Relaxed structures from a DFT study of the reaction O-H* + SiCl4 + NMe3 → O-SiCl3* + NMe3·HCl (first ligand exchange) on α-cristobalite SiO2(101) with 4.9 single silanols per nm²

They can include metastable forms, forms that only their symmetry keeps from distorting, and reference structures, such as a clean host or a free molecule. Many lattices were held, and may come from another functional. Learned potentials proposed many of the starting structures, and made any amorphous part.

A slab (3 C, 4 Cl, 25 H, 1 N, 64 O and 33 Si atoms), relaxed in r2SCAN+rVV10 with the first 40 atoms held:
130
Lattice="12.8567 0 0 -2.0524 12.6918 0 0 0 25" pbc="T T F"
H 7.08 2.814 6
H 3.353 5.987 6
H -0.375 9.16 6
H 8.755 12.333 6
H 1.73 0.184 6.474
H 10.859 3.357 6.474
H 7.132 6.53 6.474
H 3.405 9.703 6.474
O 5.86 1.102 7.332
O 2.133 4.275 7.332
O 11.262 7.448 7.332
O 7.535 10.621 7.332
Si 6.589 2.542 7.355
Si 2.862 5.715 7.355
Si -0.866 8.888 7.355
Si 8.264 12.061 7.355
Si 2.254 0.295 7.843
O 9.267 0.518 7.774
Si 11.383 3.467 7.843
O 5.539 3.691 7.774
Si 7.656 6.64 7.843
O 1.812 6.864 7.774
Si 3.929 9.813 7.843
O 10.941 10.037 7.774
O 0 2.816 7.898
O 9.129 5.989 7.898
O 5.402 9.162 7.898
O 1.675 12.335 7.898
Si 5.232 0.017 8.345
O 2.383 1.84 8.29
Si 1.505 3.19 8.345
O 11.512 5.013 8.29
Si 10.634 6.363 8.345
O 7.785 8.186 8.29
Si 6.907 9.536 8.345
O 4.058 11.358 8.29
O 7.806 2.577 8.414
O 4.078 5.75 8.414
O 0.351 8.923 8.414
O 9.481 12.096 8.414
Si 9.105 1.723 8.839
Si 5.38 4.892 8.847
O 10.412 2.673 8.868
O 6.682 5.848 8.868
Si 1.652 8.067 8.862
O 2.955 9.02 8.867
Si 10.774 11.239 8.852
O -0.772 12.187 8.87
O 5.278 0.623 9.84
O 1.552 3.782 9.849
O 10.684 7.009 9.821
O 6.905 10.177 9.827
O 8.874 1.15 10.323
O 5.196 4.287 10.334
O 10.509 10.691 10.35
O 1.473 7.52 10.377
O 9.286 5.264 11.184
O 5.497 8.484 11.249
O 1.764 11.638 11.25
Si 4.631 0.35 11.29
O 0.151 2.08 11.295
Si 0.926 3.503 11.307
Si 10.03 6.702 11.258
Si 6.26 9.915 11.284
O 3.606 1.562 11.615
O -0.103 4.7 11.645
O 8.976 7.868 11.619
O 5.236 11.092 11.677
Si 9.398 1.31 11.838
Si 5.721 4.499 11.85
Si 1.941 7.689 11.924
Si 11.035 10.813 11.874
O 10.861 0.637 11.98
O -0.345 10.179 11.958
O 7.198 3.891 12.073
O 5.81 6.061 12.219
O 3.42 7.087 12.154
O 9.573 2.864 12.273
Si 8.746 4.25 12.334
O 5.756 0.349 12.446
Si 12.372 1.048 12.366
O 2.082 3.501 12.444
O 11.191 6.709 12.385
Si 4.978 7.438 12.377
O 2.005 9.239 12.386
O 7.457 9.904 12.375
Si 1.16 10.614 12.356
O -1.701 12.353 12.377
Si 8.745 9.01 12.746
O 8.358 0.56 12.794
Si 3.443 2.689 12.766
O 4.704 3.7 12.825
Si -0.352 5.844 12.765
O 10.034 9.984 12.842
Si 5.056 12.217 12.847
O 0.912 6.847 12.853
O 12.466 1.825 13.8
O 8.947 4.979 13.784
O 1.238 11.295 13.831
O 5.212 8.048 13.863
H 1.015 12.232 13.909
H 6.131 8.229 14.107
O 3.291 1.95 14.215
H 9.843 4.929 14.15
O -0.703 5.123 14.186
O 8.385 8.29 14.165
H -0.389 4.213 14.28
H 8.659 7.368 14.257
O 5.022 11.646 14.324
H 12.051 1.396 14.556
H 4.078 1.959 14.766
H 4.37 11.037 14.831
Cl 7.386 2.276 15.349
H 3.294 8.396 15.367
H 1.903 9.505 15.374
Cl 9.973 0.145 15.562
C 2.785 9.181 15.927
N 3.692 10.315 16.098
H 2.14 11.71 16.21
H 5.374 9.089 16.308
Si 9 1.704 16.411
Cl 10.302 3.255 16.532
C 4.888 9.912 16.835
C 3.024 11.419 16.781
H 3.707 12.271 16.845
H 2.468 8.78 16.904
H 5.583 10.753 16.89
H 2.714 11.139 17.8
H 4.642 9.584 17.857
Cl 8.409 1.159 18.268

A slab (3 C, 4 Cl, 25 H, 1 N, 64 O and 33 Si atoms), relaxed in r2SCAN+rVV10 with the first 40 atoms held:
130
Lattice="12.8567 0 0 -2.0524 12.6918 0 0 0 25" pbc="T T F"
H 7.08 2.814 6
H 3.353 5.987 6
H -0.375 9.16 6
H 8.755 12.333 6
H 1.73 0.184 6.474
H 10.859 3.357 6.474
H 7.132 6.53 6.474
H 3.405 9.703 6.474
O 5.86 1.102 7.332
O 2.133 4.275 7.332
O 11.262 7.448 7.332
O 7.535 10.621 7.332
Si 6.589 2.542 7.355
Si 2.862 5.715 7.355
Si -0.866 8.888 7.355
Si 8.264 12.061 7.355
Si 2.254 0.295 7.843
O 9.267 0.518 7.774
Si 11.383 3.467 7.843
O 5.539 3.691 7.774
Si 7.656 6.64 7.843
O 1.812 6.864 7.774
Si 3.929 9.813 7.843
O 10.941 10.037 7.774
O 0 2.816 7.898
O 9.129 5.989 7.898
O 5.402 9.162 7.898
O 1.675 12.335 7.898
Si 5.232 0.017 8.345
O 2.383 1.84 8.29
Si 1.505 3.19 8.345
O 11.512 5.013 8.29
Si 10.634 6.363 8.345
O 7.785 8.186 8.29
Si 6.907 9.536 8.345
O 4.058 11.358 8.29
O 7.806 2.577 8.414
O 4.078 5.75 8.414
O 0.351 8.923 8.414
O 9.481 12.096 8.414
Si 9.103 1.721 8.847
Si 5.376 4.892 8.845
Si 1.65 8.068 8.843
O 10.41 2.673 8.867
O 6.681 5.847 8.867
O 2.956 9.018 8.869
Si 10.778 11.239 8.853
O -0.772 12.191 8.867
O 5.267 0.65 9.823
O 1.565 3.797 9.844
O 10.694 6.978 9.836
O 6.919 10.146 9.844
O 8.887 1.148 10.338
O 5.158 4.307 10.33
O 1.44 7.484 10.332
O 10.555 10.683 10.352
Si 4.663 0.394 11.291
O 0.178 2.109 11.287
Si 0.964 3.523 11.315
O 9.288 5.314 11.293
Si 10.086 6.721 11.305
Si 6.352 9.932 11.341
O 1.833 11.666 11.305
O 5.561 8.518 11.395
O 3.638 1.59 11.641
O -0.07 4.715 11.666
O 9.069 7.92 11.654
O 5.339 11.125 11.72
Si 9.46 1.325 11.84
Si 5.729 4.482 11.831
Si 1.996 7.666 11.835
O 10.924 0.652 11.939
O 7.196 3.817 11.94
O -0.255 10.182 11.936
Si -1.732 10.824 11.861
O 3.46 6.996 11.983
O 5.861 6.042 12.242
Si 12.435 1.048 12.346
O 9.605 2.883 12.256
Si 8.709 4.226 12.332
O 2.122 9.213 12.277
O -1.609 12.374 12.329
O 5.853 0.43 12.372
O 11.26 6.702 12.418
Si 4.979 7.387 12.381
O 7.559 9.93 12.413
Si 1.256 10.579 12.359
O 2.117 3.525 12.453
Si 3.468 2.701 12.813
O 4.718 3.732 12.839
Si -0.267 5.859 12.794
O 0.989 6.887 12.834
Si 8.857 9.045 12.805
Si 5.117 12.302 12.817
O 8.458 0.581 12.853
O 10.136 10.035 12.861
O 12.515 1.793 13.797
O 8.804 4.919 13.806
O 4.967 7.863 13.94
O 1.372 11.098 13.888
H 1.197 12.019 14.111
O 8.601 8.346 14.24
O 3.315 2.005 14.266
H -0.55 4.256 14.304
O -0.361 5.202 14.273
H 8.79 7.404 14.312
H 5.452 8.627 14.307
O 4.903 11.629 14.261
H 2.547 5.841 14.421
H 12.451 1.247 14.585
H 8.536 4.381 14.558
H 4.158 1.799 14.722
H 1.694 8.067 14.833
H 3.95 7.493 15.323
Cl 6.228 1.436 15.441
H 3.753 5.132 15.533
C 2.869 5.765 15.458
C 2.056 8.066 15.858
Si 4.85 11.961 15.856
N 3.209 7.127 15.959
H 2.055 5.36 16.059
H 2.398 9.063 16.138
Cl 5.514 9.823 16.25
H 1.268 7.72 16.527
Cl 6.519 12.681 16.83
Cl 3.105 11.642 16.933
C 3.741 7.081 17.345
H 4.628 6.449 17.36
H 4.003 8.093 17.648
H 2.972 6.662 17.994

A slab (3 C, 4 Cl, 25 H, 1 N, 64 O and 33 Si atoms), relaxed in r2SCAN+rVV10 with the first 40 atoms held:
130
Lattice="12.8567 0 0 -2.0524 12.6918 0 0 0 25" pbc="T T F"
H 7.08 2.814 6
H 3.353 5.987 6
H -0.375 9.16 6
H 8.755 12.333 6
H 1.73 0.184 6.474
H 10.859 3.357 6.474
H 7.132 6.53 6.474
H 3.405 9.703 6.474
O 5.86 1.102 7.332
O 2.133 4.275 7.332
O 11.262 7.448 7.332
O 7.535 10.621 7.332
Si 6.589 2.542 7.355
Si 2.862 5.715 7.355
Si -0.866 8.888 7.355
Si 8.264 12.061 7.355
Si 2.254 0.295 7.843
O 9.267 0.518 7.774
Si 11.383 3.467 7.843
O 5.539 3.691 7.774
Si 7.656 6.64 7.843
O 1.812 6.864 7.774
Si 3.929 9.813 7.843
O 10.941 10.037 7.774
O 0 2.816 7.898
O 9.129 5.989 7.898
O 5.402 9.162 7.898
O 1.675 12.335 7.898
Si 5.232 0.017 8.345
O 2.383 1.84 8.29
Si 1.505 3.19 8.345
O 11.512 5.013 8.29
Si 10.634 6.363 8.345
O 7.785 8.186 8.29
Si 6.907 9.536 8.345
O 4.058 11.358 8.29
O 7.806 2.577 8.414
O 4.078 5.75 8.414
O 0.351 8.923 8.414
O 9.481 12.096 8.414
Si 9.103 1.721 8.847
Si 5.376 4.892 8.845
Si 1.65 8.068 8.842
O 10.41 2.673 8.867
O 6.681 5.847 8.867
O 2.956 9.018 8.869
Si 10.778 11.239 8.853
O -0.772 12.19 8.867
O 5.267 0.648 9.824
O 1.567 3.798 9.843
O 10.694 6.98 9.836
O 6.921 10.148 9.843
O 8.887 1.149 10.339
O 5.157 4.308 10.33
O 1.438 7.485 10.332
O 10.556 10.686 10.354
Si 4.662 0.395 11.293
O 0.175 2.11 11.281
Si 0.962 3.524 11.312
O 9.284 5.318 11.29
Si 10.084 6.723 11.304
Si 6.351 9.934 11.339
O 1.83 11.668 11.308
O 5.556 8.522 11.39
O 3.638 1.593 11.641
O -0.072 4.717 11.659
O 9.068 7.923 11.652
O 5.339 11.13 11.715
Si 9.457 1.328 11.841
Si 5.727 4.485 11.831
Si 1.993 7.667 11.835
O 10.922 0.657 11.945
O 7.193 3.82 11.94
O -0.258 10.187 11.946
Si -1.735 10.829 11.865
O 3.458 6.997 11.982
O 5.861 6.046 12.239
Si 12.434 1.054 12.346
O 9.602 2.887 12.256
Si 8.707 4.229 12.331
O 2.119 9.213 12.278
O -1.613 12.379 12.334
O 5.85 0.431 12.376
O 11.259 6.704 12.417
Si 4.978 7.39 12.376
O 7.554 9.93 12.414
Si 1.255 10.581 12.364
O 2.113 3.526 12.451
Si 3.465 2.704 12.812
O 4.714 3.738 12.839
Si -0.269 5.858 12.791
O 0.986 6.886 12.834
Si 8.854 9.045 12.804
Si 5.115 12.302 12.817
O 8.455 0.584 12.854
O 10.132 10.038 12.862
O 12.518 1.807 13.793
O 8.802 4.924 13.805
O 4.967 7.868 13.935
O 1.378 11.099 13.892
H 1.202 12.02 14.114
O 8.602 8.343 14.238
O 3.311 2.01 14.266
H -0.528 4.24 14.288
O -0.366 5.191 14.266
H 8.769 7.396 14.302
H 5.452 8.629 14.307
O 4.905 11.62 14.256
H 2.569 5.812 14.409
H 12.465 1.267 14.585
H 8.569 4.374 14.559
H 4.152 1.797 14.72
H 1.704 8.038 14.836
H 3.965 7.469 15.3
C 2.891 5.737 15.446
Cl 6.214 1.416 15.452
H 3.773 5.102 15.522
N 3.232 7.099 15.945
C 2.077 8.036 15.857
Si 4.867 11.945 15.853
H 2.076 5.334 16.048
H 2.42 9.033 16.136
Cl 5.555 9.814 16.237
H 1.296 7.687 16.534
Cl 6.542 12.684 16.802
Cl 3.137 11.607 16.948
H 4.679 6.437 17.324
C 3.781 7.054 17.324
H 4.031 8.068 17.63
H 3.027 6.619 17.98

A slab (3 C, 4 Cl, 25 H, 1 N, 64 O and 33 Si atoms), relaxed in r2SCAN+rVV10 with the first 40 atoms held:
130
Lattice="12.8567 0 0 -2.0524 12.6918 0 0 0 25" pbc="T T F"
H 7.08 2.814 6
H 3.353 5.987 6
H -0.375 9.16 6
H 8.755 12.333 6
H 1.73 0.184 6.474
H 10.859 3.357 6.474
H 7.132 6.53 6.474
H 3.405 9.703 6.474
O 5.86 1.102 7.332
O 2.133 4.275 7.332
O 11.262 7.448 7.332
O 7.535 10.621 7.332
Si 6.589 2.542 7.355
Si 2.862 5.715 7.355
Si -0.866 8.888 7.355
Si 8.264 12.061 7.355
Si 2.254 0.295 7.843
O 9.267 0.518 7.774
Si 11.383 3.467 7.843
O 5.539 3.691 7.774
Si 7.656 6.64 7.843
O 1.812 6.864 7.774
Si 3.929 9.813 7.843
O 10.941 10.037 7.774
O 0 2.816 7.898
O 9.129 5.989 7.898
O 5.402 9.162 7.898
O 1.675 12.335 7.898
Si 5.232 0.017 8.345
O 2.383 1.84 8.29
Si 1.505 3.19 8.345
O 11.512 5.013 8.29
Si 10.634 6.363 8.345
O 7.785 8.186 8.29
Si 6.907 9.536 8.345
O 4.058 11.358 8.29
O 7.806 2.577 8.414
O 4.078 5.75 8.414
O 0.351 8.923 8.414
O 9.481 12.096 8.414
Si 9.104 1.72 8.843
Si 5.38 4.891 8.844
Si 1.648 8.068 8.848
Si 10.777 11.239 8.844
O 10.41 2.672 8.867
O 6.68 5.849 8.868
O 2.955 9.018 8.867
O -0.772 12.191 8.867
O 5.291 0.647 9.827
O 10.644 6.993 9.832
O 6.944 10.178 9.831
O 1.541 3.793 9.85
O 8.894 1.12 10.325
O 5.199 4.268 10.322
O 1.432 7.503 10.346
O 10.549 10.656 10.329
O 5.599 8.446 11.224
Si 4.689 0.344 11.285
O 0.201 2.1 11.325
Si 0.967 3.523 11.338
O 9.36 5.259 11.315
Si 10.089 6.702 11.322
Si 6.378 9.862 11.31
O 1.885 11.607 11.254
O 3.647 1.515 11.666
O -0.046 4.709 11.742
O 5.328 11.022 11.74
Si 9.506 1.282 11.812
Si 5.789 4.446 11.817
Si 2.027 7.655 11.84
O 9.038 7.846 11.755
Si -1.711 10.788 11.823
O 10.961 0.587 11.902
O 3.5 7.001 11.915
O -0.232 10.141 11.872
O 7.258 3.803 11.974
O 9.664 2.827 12.233
O 5.895 6.008 12.199
Si 12.464 0.997 12.343
Si 5.032 7.371 12.29
O 2.15 9.199 12.313
Si 1.266 10.55 12.321
O -1.554 12.337 12.282
O 5.88 0.38 12.381
O 2.17 3.519 12.43
Si 8.783 4.178 12.378
O 11.322 6.752 12.364
O 7.559 9.866 12.404
O 8.497 0.515 12.82
Si 3.5 2.677 12.781
O 4.784 3.661 12.815
Si -0.244 5.902 12.824
O 10.162 10.017 12.832
Si 5.157 12.241 12.771
O 1.07 6.847 12.86
Si 8.877 9.031 12.859
O 12.536 1.666 13.82
O 5.11 7.98 13.786
O 1.338 11.169 13.823
O 8.975 4.7 13.894
H 0.885 12.005 13.98
H 3.14 5.754 14.132
O 3.33 2.019 14.265
O -0.42 5.351 14.338
O 4.938 11.672 14.285
H 8.266 5.17 14.375
H 5.774 7.546 14.374
O 8.781 8.513 14.375
H 11.579 4.962 14.545
H 12.35 1.115 14.584
H 4.161 1.778 14.695
H 8.143 7.848 14.683
C 3.042 5.35 15.138
H 3.105 8.015 15.074
H 3.526 4.377 15.2
H 1.985 5.269 15.396
Cl 6.783 6.268 15.597
Cl 6.463 1.585 15.673
H 4.72 6.368 15.79
Si 4.823 12.272 15.759
N 3.714 6.274 16.091
C 3.077 7.618 16.086
H 2.048 7.513 16.432
H 3.641 8.275 16.747
Cl 3.32 11.363 16.765
Cl 6.554 12.013 16.767
H 4.304 4.753 17.413
C 3.766 5.699 17.457
H 2.746 5.543 17.811
H 4.297 6.391 18.109

A slab (3 C, 4 Cl, 25 H, 1 N, 64 O and 33 Si atoms), relaxed in r2SCAN+rVV10 with the first 40 atoms held:
130
Lattice="12.8567 0 0 -2.0524 12.6918 0 0 0 25" pbc="T T F"
H 7.08 2.814 6
H 3.353 5.987 6
H -0.375 9.16 6
H 8.755 12.333 6
H 1.73 0.184 6.474
H 10.859 3.357 6.474
H 7.132 6.53 6.474
H 3.405 9.703 6.474
O 5.86 1.102 7.332
O 2.133 4.275 7.332
O 11.262 7.448 7.332
O 7.535 10.621 7.332
Si 6.589 2.542 7.355
Si 2.862 5.715 7.355
Si -0.866 8.888 7.355
Si 8.264 12.061 7.355
Si 2.254 0.295 7.843
O 9.267 0.518 7.774
Si 11.383 3.467 7.843
O 5.539 3.691 7.774
Si 7.656 6.64 7.843
O 1.812 6.864 7.774
Si 3.929 9.813 7.843
O 10.941 10.037 7.774
O 0 2.816 7.898
O 9.129 5.989 7.898
O 5.402 9.162 7.898
O 1.675 12.335 7.898
Si 5.232 0.017 8.345
O 2.383 1.84 8.29
Si 1.505 3.19 8.345
O 11.512 5.013 8.29
Si 10.634 6.363 8.345
O 7.785 8.186 8.29
Si 6.907 9.536 8.345
O 4.058 11.358 8.29
O 7.806 2.577 8.414
O 4.078 5.75 8.414
O 0.351 8.923 8.414
O 9.481 12.096 8.414
Si 10.776 11.238 8.848
Si 9.107 1.72 8.852
O 10.409 2.676 8.864
Si 5.378 4.891 8.857
O 6.681 5.847 8.866
Si 1.65 8.068 8.857
O 2.958 9.016 8.867
O -0.773 12.188 8.868
O 5.286 0.636 9.831
O 1.535 3.826 9.828
O 10.673 7.008 9.82
O 6.918 10.164 9.831
O 10.521 10.661 10.334
O 8.924 1.15 10.351
O 5.18 4.327 10.361
O 1.44 7.53 10.37
O 0.108 2.121 11.224
O 9.189 5.326 11.189
Si 9.981 6.738 11.244
O 1.771 11.647 11.222
Si 4.618 0.366 11.272
Si 0.879 3.547 11.27
O 5.477 8.495 11.263
Si 6.26 9.917 11.28
O 3.593 1.581 11.571
O -0.151 4.744 11.618
O 8.953 7.934 11.578
O 5.25 11.124 11.631
Si 9.398 1.373 11.884
Si 5.639 4.517 11.906
Si 1.898 7.725 11.913
Si 11.043 10.83 11.854
O -0.344 10.191 11.994
O 10.87 0.762 12.133
O 7.125 3.932 12.143
O 3.37 7.107 12.136
O 9.516 2.942 12.257
O 5.729 6.079 12.314
O -1.688 12.386 12.275
O 5.759 0.38 12.417
Si 12.425 1.096 12.367
O 2.034 3.552 12.403
Si 8.673 4.312 12.352
O 11.13 6.736 12.384
Si 4.916 7.472 12.396
O 1.996 9.27 12.375
O 7.433 9.924 12.398
Si 1.164 10.669 12.371
Si 3.354 2.671 12.744
Si -0.401 5.88 12.745
Si 8.741 9.042 12.74
O 8.342 0.608 12.83
O 4.608 3.692 12.844
O 0.853 6.897 12.842
O 10.022 10.03 12.828
Si 5.058 12.253 12.788
O -0.186 1.79 13.827
O 8.913 5.041 13.798
O 1.258 11.472 13.761
O 5.088 8.171 13.86
H 3.277 0.943 14.143
H 0.732 1.763 14.143
O 3.023 1.882 14.132
H 9.827 5.014 14.121
O -0.757 5.172 14.172
H 8.662 7.361 14.215
H 5.992 8.236 14.197
O 8.441 8.301 14.159
H -0.434 4.272 14.312
H 4.649 10.658 14.281
O 4.964 11.568 14.251
H 0.94 10.97 14.636
H -1.316 9.639 14.944
H 0.698 8.36 15.025
Cl 8.598 11.894 15.185
Cl 9.782 2.362 15.676
H -1.394 11.229 15.722
C -1.005 10.213 15.819
C 1.033 8.915 15.904
H 2.123 8.983 15.877
N 0.457 10.259 15.885
Si 10.617 0.722 16.506
H -1.438 9.752 16.718
H 0.733 8.361 16.806
C 0.912 11.05 17.026
H 2.002 11.116 17.012
H 0.498 12.058 16.956
Cl 12.507 1.148 17.119
H 0.593 10.603 17.979
Cl 9.537 0.173 18.128

A slab (3 C, 4 Cl, 25 H, 1 N, 64 O and 33 Si atoms), relaxed in r2SCAN+rVV10 with the first 40 atoms held:
130
Lattice="12.8567 0 0 -2.0524 12.6918 0 0 0 25" pbc="T T F"
H 7.08 2.814 6
H 3.353 5.987 6
H -0.375 9.16 6
H 8.755 12.333 6
H 1.73 0.184 6.474
H 10.859 3.357 6.474
H 7.132 6.53 6.474
H 3.405 9.703 6.474
O 5.86 1.102 7.332
O 2.133 4.275 7.332
O 11.262 7.448 7.332
O 7.535 10.621 7.332
Si 6.589 2.542 7.355
Si 2.862 5.715 7.355
Si -0.866 8.888 7.355
Si 8.264 12.061 7.355
Si 2.254 0.295 7.843
O 9.267 0.518 7.774
Si 11.383 3.467 7.843
O 5.539 3.691 7.774
Si 7.656 6.64 7.843
O 1.812 6.864 7.774
Si 3.929 9.813 7.843
O 10.941 10.037 7.774
O 0 2.816 7.898
O 9.129 5.989 7.898
O 5.402 9.162 7.898
O 1.675 12.335 7.898
Si 5.232 0.017 8.345
O 2.383 1.84 8.29
Si 1.505 3.19 8.345
O 11.512 5.013 8.29
Si 10.634 6.363 8.345
O 7.785 8.186 8.29
Si 6.907 9.536 8.345
O 4.058 11.358 8.29
O 7.806 2.577 8.414
O 4.078 5.75 8.414
O 0.351 8.923 8.414
O 9.481 12.096 8.414
Si 9.108 1.722 8.845
Si 10.775 11.238 8.849
O 10.409 2.679 8.864
Si 5.377 4.889 8.855
O 6.679 5.847 8.866
Si 1.651 8.068 8.86
O 2.958 9.017 8.866
O -0.774 12.188 8.868
O 5.291 0.641 9.83
O 1.533 3.827 9.827
O 10.67 7.015 9.818
O 6.903 10.155 9.838
O 8.934 1.144 10.341
O 5.182 4.292 10.345
O 10.511 10.665 10.335
O 1.458 7.531 10.376
O 0.097 2.144 11.238
O 9.161 5.359 11.185
Si 9.972 6.76 11.241
O 1.75 11.656 11.191
Si 4.598 0.372 11.26
Si 0.878 3.565 11.273
O 5.459 8.532 11.323
Si 6.252 9.944 11.299
O 3.575 1.591 11.551
O -0.142 4.771 11.615
O 8.956 7.967 11.575
O 5.27 11.175 11.644
Si 9.412 1.396 11.865
Si 5.641 4.499 11.886
Si 1.904 7.741 11.923
Si 11.046 10.84 11.851
O -0.343 10.2 11.971
O 10.871 0.768 12.142
O 7.128 3.918 12.139
O 9.541 2.969 12.21
O 5.732 6.069 12.244
O 3.37 7.118 12.18
Si 8.672 4.322 12.338
O -1.682 12.399 12.259
O 5.723 0.387 12.427
Si 12.428 1.103 12.372
O 2.034 3.566 12.405
O 11.118 6.745 12.383
Si 4.926 7.457 12.423
O 1.999 9.291 12.365
O 7.437 9.963 12.409
Si 1.16 10.684 12.358
Si 3.349 2.673 12.736
Si -0.404 5.902 12.744
Si 8.743 9.07 12.74
O 8.339 0.66 12.814
O 4.61 3.687 12.836
O 0.844 6.925 12.848
O 10.027 10.05 12.838
Si 5.046 12.312 12.784
O 1.243 11.503 13.736
O -0.186 1.776 13.842
O 8.919 5.025 13.795
O 5.152 8.041 13.923
H 3.242 0.922 14.103
O 3.024 1.871 14.117
H 9.84 5.011 14.1
H 0.731 1.744 14.157
O -0.764 5.185 14.166
H 8.7 7.409 14.244
H 6.072 8.132 14.208
O 8.412 8.327 14.154
H -0.414 4.298 14.314
O 4.881 11.67 14.268
H 1.401 10.98 14.656
H 5.696 11.363 14.677
H 1.692 8.388 15.11
H 3.251 9.229 15.205
Cl 8.499 11.833 15.171
Cl 9.705 2.324 15.588
C 2.312 9.041 15.728
H -0.304 9.458 15.88
N 1.61 10.306 15.956
H 3.361 11.41 16.247
Si 10.478 0.688 16.474
C 0.29 10.089 16.545
H 2.524 8.528 16.678
H -0.217 11.049 16.662
C 2.419 11.22 16.763
H 1.887 12.167 16.881
Cl 12.341 1.075 17.163
H 0.36 9.6 17.528
H 2.623 10.802 17.759
Cl 9.293 0.162 18.031

A slab (3 C, 4 Cl, 25 H, 1 N, 64 O and 33 Si atoms), relaxed in r2SCAN+rVV10 with the first 40 atoms held:
130
Lattice="12.8567 0 0 -2.0524 12.6918 0 0 0 25" pbc="T T F"
H 7.08 2.814 6
H 3.353 5.987 6
H -0.375 9.16 6
H 8.755 12.333 6
H 1.73 0.184 6.474
H 10.859 3.357 6.474
H 7.132 6.53 6.474
H 3.405 9.703 6.474
O 5.86 1.102 7.332
O 2.133 4.275 7.332
O 11.262 7.448 7.332
O 7.535 10.621 7.332
Si 6.589 2.542 7.355
Si 2.862 5.715 7.355
Si -0.866 8.888 7.355
Si 8.264 12.061 7.355
Si 2.254 0.295 7.843
O 9.267 0.518 7.774
Si 11.383 3.467 7.843
O 5.539 3.691 7.774
Si 7.656 6.64 7.843
O 1.812 6.864 7.774
Si 3.929 9.813 7.843
O 10.941 10.037 7.774
O 0 2.816 7.898
O 9.129 5.989 7.898
O 5.402 9.162 7.898
O 1.675 12.335 7.898
Si 5.232 0.017 8.345
O 2.383 1.84 8.29
Si 1.505 3.19 8.345
O 11.512 5.013 8.29
Si 10.634 6.363 8.345
O 7.785 8.186 8.29
Si 6.907 9.536 8.345
O 4.058 11.358 8.29
O 7.806 2.577 8.414
O 4.078 5.75 8.414
O 0.351 8.923 8.414
O 9.481 12.096 8.414
Si 9.105 1.72 8.855
O 10.408 2.676 8.864
Si 5.378 4.89 8.851
O 6.679 5.849 8.865
Si 1.652 8.065 8.854
O 2.954 9.021 8.866
Si 10.782 11.239 8.853
O -0.774 12.196 8.865
O 5.249 0.689 9.805
O 1.518 3.836 9.824
O 10.659 7.013 9.821
O 6.897 10.17 9.831
O 5.19 4.287 10.338
O 1.464 7.481 10.349
O 8.924 1.152 10.358
O 10.6 10.669 10.356
Si 4.566 0.459 11.241
O 9.15 5.394 11.232
O 1.729 11.731 11.214
O 0.024 2.217 11.253
Si 0.833 3.622 11.263
Si 9.961 6.796 11.253
O 5.423 8.591 11.327
Si 6.226 9.998 11.289
O 3.535 1.667 11.555
O -0.17 4.848 11.582
O 8.96 8.024 11.564
O 5.25 11.242 11.601
Si 9.374 1.4 11.895
Si 5.645 4.538 11.873
Si 1.923 7.723 11.887
Si 11.068 10.909 11.89
O 10.837 0.783 12.189
O 9.51 2.976 12.232
O 7.115 3.938 12.162
O 5.764 6.115 12.178
O 3.38 7.099 12.173
O 2.048 9.297 12.211
O -0.314 10.322 12.165
O -1.692 12.48 12.248
O 5.718 0.503 12.365
Si 12.388 1.164 12.391
O 1.985 3.634 12.402
Si 8.66 4.34 12.371
O 11.108 6.81 12.397
Si 4.93 7.481 12.407
O 7.418 10.012 12.393
Si 1.244 10.686 12.362
Si 3.315 2.767 12.726
Si -0.414 5.96 12.739
Si 8.733 9.134 12.721
O 4.58 3.771 12.825
O 0.846 6.968 12.834
O 10.011 10.123 12.838
Si 4.983 12.339 12.781
O 8.31 0.66 12.862
O 8.906 5.021 13.835
O 1.533 11.362 13.819
O -0.215 1.829 13.86
O 5.161 8.024 13.918
O 2.977 2.015 14.135
H 9.824 4.996 14.148
O 8.4 8.394 14.14
H 2.461 11.333 14.115
H 0.704 1.803 14.167
O -0.762 5.224 14.153
H 6.08 8.186 14.169
O 4.634 11.651 14.182
H 3.362 1.14 14.272
H -0.363 4.361 14.314
H 8.734 7.496 14.261
H 5.361 11.54 14.932
H 7.857 12.434 14.99
H 7.993 10.672 15.181
Cl -0.724 9.086 15.302
Cl 2.556 8.661 15.642
C 7.726 11.601 15.685
N 6.328 11.536 16.115
H 8.147 0.924 16.18
H 6.344 9.455 16.349
Si 0.855 9.263 16.548
H 8.404 11.739 16.541
C 7.999 0.061 16.832
C 6.074 10.344 16.922
H 6.943 0.004 17.103
Cl 1.051 11.191 17.146
H 5.012 10.29 17.168
H 8.597 0.196 17.746
H 6.659 10.354 17.854
Cl 0.533 8.118 18.19
